Relaxed structures from a DFT study of Ga on Si's site next to interstitial C in SiC (P63mc); 4H polytype, on the Si site with 4 C at 1.89 to 1.90 Å and the C site with 4 Si at 1.89 Å

They can include metastable forms, forms that only their symmetry keeps from distorting, and reference structures, such as a clean host or a free molecule. Many lattices were held, and may come from another functional. Learned potentials proposed many of the starting structures, and made any amorphous part.

A supercell with the defect (81 C, 1 Ga and 79 Si atoms, charge +1), relaxed in r2SCAN:
161
Lattice="-6.1558 10.6622 0 7.6948 -2.6655 -10.0772 -12.3116 -5.3311 0" pbc="T T T"
Si -1.532 -2.662 -10.075
Si 1.54 -2.664 -10.074
Si 0.003 0 -10.074
Si 3.066 5.324 -10.074
Si -0.001 -5.301 -10.041
Si -6.182 -0.025 -10.037
Si -3.053 -0.017 -10.039
Si -7.728 2.654 -10.038
Si -4.626 2.659 -10.034
Si -1.542 2.658 -10.046
Si -3.085 5.332 -10.047
C -6.149 -5.326 -8.194
C -3.058 -5.325 -8.215
C -7.71 -2.655 -8.216
C -1.534 -2.662 -8.188
C 1.541 -2.662 -8.184
C 4.615 -2.671 -8.201
C -4.601 -2.649 -8.215
C -9.239 -0.002 -8.185
C -6.168 -0.004 -8.168
C -3.065 0.002 -8.169
C 0.003 0.001 -8.184
C 3.072 0.004 -8.202
C -10.774 2.648 -8.215
C -7.706 2.659 -8.168
C -4.629 2.659 -8.16
C -1.531 2.663 -8.165
C 1.537 2.665 -8.19
C -6.149 5.344 -8.17
C -3.077 5.34 -8.165
C -0.003 5.33 -8.193
Si -4.577 -6.243 -7.637
Si -3.072 -3.55 -7.568
Si -6.155 -3.505 -7.639
Si -7.706 -0.89 -7.551
Si -4.612 -0.876 -7.56
Si 1.539 -0.887 -7.558
Si 4.597 -0.899 -7.604
Si -9.242 1.77 -7.551
Si 3.075 1.778 -7.57
Si -7.682 4.442 -7.56
Si 1.533 4.441 -7.559
Si -0.003 7.105 -7.57
Si 0.004 -3.545 -7.546
Si -1.531 -0.889 -7.546
Si -6.164 1.774 -7.536
Si -3.075 1.781 -7.543
Si 0.003 1.775 -7.547
Si -4.614 4.445 -7.544
Si -1.538 4.444 -7.55
Si -3.079 7.112 -7.549
C -6.148 -3.475 -5.764
C -10.705 4.414 -5.76
C -7.684 -6.211 -5.7
C -9.231 -3.551 -5.67
C -3.076 -3.552 -5.672
C -10.773 -0.888 -5.662
C -7.698 -0.89 -5.655
C -4.61 -0.862 -5.68
C -1.533 -0.888 -5.657
C 1.55 -0.883 -5.659
C -12.309 1.779 -5.669
C -9.239 1.777 -5.655
C -6.159 1.777 -5.651
C -3.073 1.786 -5.656
C 0.004 1.777 -5.655
C -7.671 4.438 -5.68
C -4.608 4.445 -5.657
C -1.534 4.448 -5.657
C -6.15 7.114 -5.656
C -3.069 7.121 -5.654
Si -6.09 -5.288 -5.468
Si -7.698 -2.667 -5.054
Si -4.601 -2.626 -5.065
Si -10.777 2.665 -5.052
Si -9.193 5.327 -5.064
Si -9.226 -5.318 -5.049
Si -1.535 -2.664 -5.037
Si -12.308 0 -5.04
Si -9.235 0 -5.04
Si -6.154 0.003 -5.035
Si -3.07 0.012 -5.04
Si 0.003 0.002 -5.037
Si -13.836 2.669 -5.046
Si -7.693 2.667 -5.035
Si -4.615 2.667 -5.035
Si -1.535 2.671 -5.037
Si 1.539 2.668 -5.04
Si -6.143 5.332 -5.04
Si -3.072 5.334 -5.039
Si -4.612 8.002 -5.035
C -11.986 5.526 -3.696
C -4.619 -2.531 -3.207
C -9.229 0.002 -3.153
C -3.07 0.026 -3.154
C -0.016 -0.005 -3.15
C -9.12 5.262 -3.206
C -6.129 5.326 -3.155
C -3.081 5.319 -3.152
C -7.7 7.992 -3.151
C -9.275 -5.339 -3.146
C -10.772 -2.666 -3.149
C -7.691 -2.682 -3.146
C -12.307 0.002 -3.149
C -6.167 0.006 -3.148
C -13.878 2.632 -3.144
C -10.784 2.675 -3.144
C -7.694 2.653 -3.147
C -4.62 2.662 -3.149
C -1.535 2.672 -3.15
C -4.621 7.994 -3.148
C -12.671 5.118 -2.732
Si -10.815 -4.444 -2.517
Si -12.312 -1.776 -2.523
Si -9.239 -1.764 -2.52
Si -6.15 -1.759 -2.513
Si -3.072 -1.741 -2.532
Si -13.867 0.85 -2.518
Si -10.761 0.876 -2.519
Si -7.689 0.891 -2.516
Si -4.621 0.889 -2.522
Si -1.543 0.899 -2.523
Si -15.411 3.54 -2.501
Si -9.215 3.549 -2.511
Si -3.082 3.545 -2.523
Si -6.155 3.551 -2.522
Si -7.661 6.204 -2.53
Si -4.612 6.215 -2.522
Si -6.165 8.877 -2.521
Si -7.914 -4.358 -2.372
Si -12.346 3.318 -2.369
Ga -10.551 6.348 -2.445
C -10.783 -4.447 -0.626
C -12.31 -1.777 -0.631
C -9.229 -1.772 -0.629
C -6.156 -1.779 -0.617
C -13.857 0.88 -0.626
C -10.764 0.888 -0.628
C -7.692 0.889 -0.622
C -4.62 0.887 -0.628
C -1.544 0.886 -0.629
C -3.081 3.55 -0.629
C -15.392 3.551 -0.611
C -9.236 3.553 -0.615
C -6.159 3.554 -0.628
C -7.705 6.212 -0.629
C -4.625 6.219 -0.631
C -9.243 8.879 -0.632
C -6.162 8.876 -0.631
C -12.314 3.505 -0.534
C -13.892 6.24 -0.536
C -10.789 6.209 -0.504
Si -10.767 -2.662 -0.016
Si -12.304 0.002 -0.016
Si -3.085 -0.006 -0.012
Si -0.011 -0.014 -0.017
Si -4.624 2.664 -0.013
Si -1.54 2.664 -0.017
Si -6.164 5.329 -0.003
Si -3.094 5.327 -0.017
Si -7.704 7.99 -0.008
